Calculated properties

Within r²SCAN+rVV10//rev-vdW-DF2, the reaction MoH(NH3)Cp2* → Mo(NH3)Cp2* + H* on Mo/N-terminated β-Mo2N(001) (remark: this method puts whole depositions too far uphill; an adsorbate's ring lies on the surface, and has nearly left its metal) is found to have a reaction energy for separately adsorbed reactants and products of 0.05 eV.
Within HSE06 on r²SCAN geometries, an O atom (neighbours Zn at 1.90 Å (which has 4 O), Zn at 1.95 Å (4 O), Zn at 1.95 Å (3 O), Zn at 2.11 Å (4 O); 3.54 Å from the defect) at an O vacancy (charge +1; the missing O was bonded to 4 Zn; nearest metals Zn at 1.8 Å, Zn at 2.1 Å, Zn at 3.1 Å, Zn at 3.2 Å and In at 3.4 Å) in amorphous In-Ga-Zn-O (In:Ga:Zn = 1:1:4) (remark: a learned potential made the glass; it may ionize in a larger cell; this form is never the stable one in HSE06) is found to have a local s spin magnetization inside the PAW sphere of 0.005 electrons and a p spin population ρ_p inside the atom's PAW sphere of 0.042 electrons.
S at a vacancy trap on the Si sublattice of Ti5Si3 (P6_3/mcm) (S coordinated by 9 Ti and 2 Si, vacancy formation energy included, S referenced to S2 gas and removed Si to elemental Si) was studied in RPBE on rescaled r²SCAN geometries (remark: not checked against measurements), where its energy of solution ΔE_sol (ZPE not included) equals -0.92 eV and its heat of solution with the ZPE correction calculated in r2SCAN equals -0.89 eV.
Within r2SCAN, an O atom (neighbours Ga at 1.82 Å (which has 3 O), Ga at 1.88 Å (4 O), Ga at 2.19 Å (5 O); 2.92 Å from the defect) at an O vacancy (charge +1; the missing O was bonded to 3 Ga; nearest metals Ga at 1.6 Å, Ga at 1.8 Å, Ga at 2.1 Å, In at 3.1 Å and Ga at 3.6 Å) in amorphous In-Ga-O with In:Ga = 1:2 (remark: a learned potential made the glass; it may ionize in a larger cell; this form is never the stable one in HSE06) is found to have a local s spin magnetization inside the PAW sphere of 0.006 electrons and a p spin population ρ_p inside the atom's PAW sphere of 0.049 electrons.
An O atom (bonded to 4 In; 3.14 Å from the defect) at an O vacancy (charge 0; the missing O was bonded to 1 In and 2 Zn; nearest metals Zn at 1.6 Å, Zn at 1.6 Å, In at 1.8 Å, In at 3.1 Å and In at 3.6 Å) in amorphous In-Zn oxide (In:Zn = 5:1) was studied in r2SCAN (remark: not checked against measurements; a learned potential made the glass; with the core hole its sign may differ), where its initial-state O 1s binding energy relative to the average for oxygen in the defect-free film equals 0.18 eV and its O 1s binding energy shift in the initial-state approximation, relative to the same atom without the defect equals -0.11 eV.
The complex formed by Al-site Ga and a N interstitial (Ga_Al–N_i) in AlN (charge +2, spin 1/2, about C1 symmetry, nucleus: N with 1 N at 1.18 Å and 1 Al at 1.94 Å, part of the defect and with the most spin) was studied in HSE06, where its ¹⁴N A-tensor eigenvalue of smallest magnitude equals -11.1 MHz, its intermediate-magnitude principal value of the ¹⁴N hyperfine tensor equals -14.2 MHz, its principal ¹⁴N hyperfine coupling constant of largest magnitude equals 85.1 MHz and its core-polarization correction to the ¹⁴N Fermi-contact hyperfine coupling equals -33.0 MHz.
the reaction Pt(acac)2(g) + 2 AlH3(N(CH3)3)(g) → Pt(s) + 2 AlH2(acac)(g) + 2 N(CH3)3(g) + H2(g) (acac: acetylacetonate) was studied in ωB97M(2) with measured sublimation enthalpies (remark: the same calculation in ωB97M-V missed its lab check), where its reaction enthalpy at 298 K equals -3.82 eV.
Within PBEsol + Landauer transport, the symmetric Σ17 (530)[001] tilt boundary in bcc Mo with Ni atoms at the interface (dopant on Mo site, 1.15 dopant atoms/nm²) (remark: the same calculation in r2SCAN missed its lab check on pure metals' clean boundaries; may not be converged) is found to have a Δγ_GB (specific resistance change from the clean GB) of -0.061 fΩ m², a specific resistance of 0.750 fΩ m², an average electron reflection coefficient of 48.1 % and an area-normalized Landauer conductance of 0.6412 ×10¹⁵ S/m².
Within HSE06, an O vacancy with added H near the interface of Al2O3 on Ge(001) (0.4 Å into the amorphous Al2O3 from interface 1, the upper (001) face of Ge against Al2O3) (remark: one site in one model; includes a wider rearrangement of the stack; not checked against measurements) is found to have an energy gained on binding a free hydrogen atom when the Fermi level lies at the valence band maximum of germanium of 3.51 eV and a H binding energy with respect to the isolated atom, Fermi energy at the centre of the Ge band gap (positive if binding is favourable) of 3.18 eV.
F/W(100) with 7.5 F atoms nm⁻² adsorbed on the originally clean surface (in-plane supercell area: 0.80 nm2) was studied in r²SCAN+rVV10 (remark: r2SCAN+rVV10's magnetism here may be an artefact), where its mean net atomic charge (Bader) before modification, surface W that gains 1 added F neighbours equals -0.11 e, its mean atoms-in-molecules (AIM) Bader charge after the modification for surface W having 1 added F in its coordination shell equals 0.59 e, its mean W–W back-bond length before modification, for back bonds that stay intact, surface W bonded to 1 of the added F equals 2.730 Å and its mean d(W–W) of intact back bonds, post-modification, surface W with 1 added F equals 2.776 Å.
Within r²SCAN with HSE06 band edges + a polaron self-interaction correction, Li at an interstitial site (Li_i) in ordered Hf0.5Zr0.5O2 (P2_1) (atomically ordered alloy) (remark: the carriers may be the host's own; a lower state may be missing; the host's gap may be too narrow; the carriers probably lie mostly on the host's atoms) is found to have a (+/0) defect level above the top of the valence band of 4.85 eV and a (+/0) defect level below the bottom of the conduction band of 0.86 eV.
NH2O⁻-mediated Ge–Si bond scission in the SiGe model cluster GeH(SiH3)2-SiH3 in water (3 additional explicit water molecules, 1 M etchant, direct pathway without adduct formation) was studied in r²SCAN-D4/SMD//B3LYP-D4 (remark: this method missed its lab check; ωB97M-V's barriers for Ge and SiGe are far above those from measured etch rates), where its largest free energy barrier at 25 °C measured from the reactants or any preceding minimum equals 130.4 kJ mol⁻¹ and its log10 k (Eyring, per bond, k in s⁻¹, 25 °C, 1 M etchant) equals -10.0.
Within rev-vdW-DF2, SiH3Cl adsorbed on Si-terminated tetragonal WSi2(112) precovered with 4.8 CH3 per nm² (1.24 nm² cell) is found to have a total net Bader charge summed over the adsorbate atoms of -0.01 e, a Δφ on adsorption of 0.18 eV and a highest harmonic wavenumber of the adsorbate of 2195 cm-1.
CH3CH2CH2CH2* dissociation to CH3CH2CH2CH* + H* on the CoSi2(110) surface exposing both Co and Si was studied in RPBE//rev-vdW-DF2 (remark: the barrier may be too low, as DFT didn't follow the whole path), where its energy barrier for the surface reaction from the adsorbed initial state equals 0.65 eV.
Within r²SCAN+rVV10, a short-circuited Ru(0001)/ZrO2(111)/Ru(0001) capacitor with a polar Pca2_1 film (6 cation planes thick, hcp Ru strained to fit the film, abrupt single-domain model, polarization counted from cubic fluorite, with 1/2 O removed for each outermost cation at its top interface, polarized toward the top interface, at the interface that the polarization points away from) (remark: not checked against measurements) is found to have a number of contacts per unit area between film O and electrode Ru atoms of 10.9 per nm², a minimum O(film)–Ru(electrode) interatomic distance d_min of 1.98 Å, a mean contact distance between the film's oxygen and the electrode's ruthenium atoms of 2.18 Å, a number of contacts per unit area between film Zr and electrode Ru atoms of 32.8 per nm², a minimum Zr(film)–Ru(electrode) interatomic distance d_min of 2.92 Å and a mean contact distance between the film's zirconium and the electrode's ruthenium atoms of 3.43 Å.
Within HSE06-D3(BJ)//r²SCAN+rVV10, the reaction Hf* + 4 F* + 4 SiBr4(g) → HfBr4(g) + 4 SiFBr3(g) at the added Hf atom (originally bonded to 6 F) on HfF4(100) slab with one more HfF4 unit (in-plane supercell area: 1.52 nm2) (remark: r2SCAN+rVV10 missed its lab check on which materials etch) is found to have an overall reaction energy, normalised to the number of atoms removed of 0.49 eV.
Within RPBE ΔSCF on r²SCAN+rVV10 geometries, a surface Ta atom (bonded to 10 Ta, and to 2 F of the adsorbate; 0.1 Å above the adsorbate-free surface's top heavy atom) beside reacted XeF2 (split into Xe (with no bond to the surface) and 2 × F (on Ta)) on clean Ta(110) (0.81 nm⁻² coverage) (remark: its lab check passed, but had no case like this; other products may be lower) is found to have a Ta 4f7/2 core-level binding energy relative to E_F (calibrated against one experimental peak) of 22.39 eV and a Ta 4f7/2 chemical shift referenced to the substrate's own Ta 4f7/2 line of 0.82 eV.
The band of the umbrella of CH3 bonded to three Ru (one mode per cell) at the reacting site before the step Me* → CH2* + H* (earlier: Me is adsorbed alone) on clean Ru(0001) (slab model with a cell area of 1.0 nm²) was studied in r²SCAN+rVV10 (remark: such values missed their lab check in r2SCAN+rVV10), where its harmonic frequency ω equals 1190 cm-1 and its harmonic freq. (deuterated, H → D) equals 894 cm-1.
One impact of a neutral 15 eV Ar atom on initially bare Si(100), with buckled dimers (p(2×2)), after adding 10.2 Cl per nm² (incident along the normal, aimed at a point 0.1 Å from the highest Si atom, on a line that passes 1.85 Å from Cl 1.0 Å above the top and 0.10 Å from Si at the top, slab at 0 K) was studied in r²SCAN molecular dynamics (remark: not checked against measurements; one trajectory, not a mean), where its rotational and vibrational kinetic energy of the SiCl3 ejected from the front (as it comes clear) equals 0.57 eV.
Ta diffusion by exchange with a vacancy in TiB2 (P6/mmm) (replacing titanium, with a titanium-site vacancy as its partner) was studied in optB86b-vdW on r²SCAN geometries (remark: not checked against measurements; activation energies built on it missed their lab check), where its migration barrier within the (001) plane equals 7.49 eV, its E_m (3D), upper bound equals 10.63 eV and its highest transition-state energy among the impurity hops, referenced to the ground-state impurity–vacancy complex equals 7.49 eV.
The 60 Zn atoms in amorphous Ga-Zn oxide (Ga:Zn = 1:5) (defect-free, quenched sample 4) was studied in r²SCAN with semicore states (remark: such values missed their lab check; a learned potential made the glass), where its avg. ⁶⁷Zn QCC magnitude (C_Q, all sites) equals 23.6 MHz, its magnitude of the ⁶⁷Zn quadrupole coupling constant C_Q averaged over the 4 atoms with 3 O nearest neighbors equals 55.3 MHz, its magnitude of the ⁶⁷Zn quadrupole coupling constant C_Q averaged over the 53 atoms with 4 O nearest neighbors equals 21.1 MHz and its magnitude of the ⁶⁷Zn quadrupole coupling constant C_Q averaged over the 3 atoms with 5 O nearest neighbors equals 24.2 MHz.
N on O's site in monoclinic HfO2 (P21/c) (threefold O site, charge +4, 1 unpaired electron, N relaxed off the site, like an interstitial beside a vacancy, no free-carrier scattering, 1e20 defects/cm³) was studied in r²SCAN + T-matrix and Boltzmann transport (remark: this method missed its lab check on dopants that give free carriers; the defect's scattering is probably a little low; leaves out scattering by the defect's spin or reorientation; the host's anharmonic force constants fit less well than usual), where its average inverse phonon lifetime due to defects at 1.5 THz equals 10 ns⁻¹, its average inverse phonon lifetime due to defects at 2 THz equals 34 ns⁻¹, its average inverse phonon lifetime due to defects at 3 THz equals 98 ns⁻¹, its average inverse phonon lifetime due to defects at 4 THz equals 130 ns⁻¹, its average inverse phonon lifetime due to defects at 6 THz equals 170 ns⁻¹ and its average inverse phonon lifetime due to defects at 8 THz equals 180 ns⁻¹.
An O atom (bonded to 1 In, 1 Ga and 1 Zn; 2.96 Å from the defect) at an O vacancy (charge +2; the missing O was bonded to 2 In, 1 Ga and 1 Zn; nearest metals In at 2.1 Å, Zn at 2.3 Å, Ga at 2.5 Å, In at 2.7 Å and In at 3.4 Å) in amorphous In-Ga-Zn-O (In:Ga:Zn = 4:2:3) was studied in LAK on r²SCAN geometries (remark: such values missed their lab check; a learned potential made the glass), where its ¹⁷O quadrupole coupling constant (C_Q) equals -5.02 MHz.
the reaction Ir(EtCp)(chd)* + O* → Ir(cyclo[CH2CHCHCHCHCH])(EtCp)* + OH* on Ir(211) precovered with 7.7 O per nm² (1.82 nm² cell, chd: 1,3-cyclohexadiene) was studied in r²SCAN+rVV10//rev-vdW-DF2 (remark: the same calculation in rev-vdW-DF2 missed its lab check on clean surfaces' barriers; an adsorbate's ring lies on the surface, and has nearly left its metal), where its transition-state energy relative to the separately adsorbed reactants equals 1.73 eV.